When orthorhombic NaPdNp₂S₄ (No. 63) is calculated with r²SCAN, the S 3p-band center vs. EF (occupied states) is -3.48 eV.
When monoclinic Tl₂Cu₃Br₈ (No. 12) is calculated with r2SCAN+U+rVV10, the Br 4p-band center vs. EF (occupied states) is -2.79 eV.
We ran r2SCAN+rVV10 on orthorhombic ScGeTe₄ (No. 36) and found that its Te 5s-band center vs. EF (occupied states) is -10.83 eV, its per-atom electron population of the occupied Te(5p) states is 4.2 and its Te 5p-band center vs. EF (occupied states) is -2.41 eV.
We ran r²SCAN on BaYNiS3 (Cmcm) and found that its S 3p-band center vs. EF (occupied states) is -3.72 eV.
When monoclinic K₃Cu₂PuCl₉ (No. 12) is calculated with r2SCAN+U+rVV10, the Pu 5f-band center vs. EF (occupied states) is -1.46 eV, the per-atom electron population of the occupied Cl(3p) states is 5.5 and the Cl 3p-band center vs. EF (occupied states) is -3.46 eV.
When Y5GeTe5 (C2/m) is calculated with r2SCAN+rVV10, the Te 5s-band center vs. EF (occupied states) is -11.97 eV, the per-atom electron population of the occupied Te(5p) states is 4.6 and the Te 5p-band center vs. EF (occupied states) is -3.58 eV.
When hexagonal Zr₄InC₃ (No. 194) is calculated with r²SCAN, the C 2p-band center vs. EF (occupied states) is -2.99 eV.
We ran r2SCAN+rVV10 on tetragonal Cs₃Tl₂Br₇ (No. 139) and found that its Br 4p-band center vs. EF (occupied states) is -2.53 eV.
We ran r2SCAN+rVV10 on monoclinic La₆RhP₂S₃ (No. 12) and found that its P 3p-band center vs. EF (occupied states) is -2.51 eV, its per-atom electron population of the occupied S(3p) states is 4.6 and its S 3p-band center vs. EF (occupied states) is -4.32 eV.
When monoclinic Ba₂CaIn₂Bi₄ (No. 12) is calculated with r2SCAN+rVV10, the Bi 6s-band center vs. EF (occupied states) is -11.15 eV, the per-atom electron population of the occupied Bi(6p) states is 4.0 and the Bi 6p-band center vs. EF (occupied states) is -2.53 eV.
When Hf4GeC3 (P63/mmc) is calculated with r²SCAN, the C 2p-band center vs. EF (occupied states) is -3.55 eV.
When monoclinic La₄SiAs₂Se (No. 10) is calculated with r2SCAN+rVV10, the As 4s-band center vs. EF (occupied states) is -9.91 eV, the per-atom electron population of the occupied As(4p) states is 3.8, the As 4p-band center vs. EF (occupied states) is -1.96 eV, the per-atom electron population of the occupied Se(4p) states is 4.6 and the Se 4p-band center vs. EF (occupied states) is -3.57 eV.
When orthorhombic CuInZrTe₂Se (No. 63) is calculated with r2SCAN+rVV10, the Se 4p-band center vs. EF (occupied states) is -3.97 eV.
We ran r2SCAN+rVV10 on monoclinic La₄Bi₂PSe (No. 10) and found that its Bi 6p-band center vs. EF (occupied states) is -2.03 eV, its per-atom electron population of the occupied P(3p) states is 3.9, its P 3p-band center vs. EF (occupied states) is -2.62 eV, its per-atom electron population of the occupied Se(4p) states is 4.5 and its Se 4p-band center vs. EF (occupied states) is -4.22 eV.
We ran r²SCAN on rhombohedral YTiAs₂ (No. 166) and found that its As 4p-band center vs. EF (occupied states) is -3.33 eV.
When rhombohedral Y₈PSe₄S₃ (No. 166) is calculated with r²SCAN, the S 3p-band center vs. EF (occupied states) is -5.68 eV.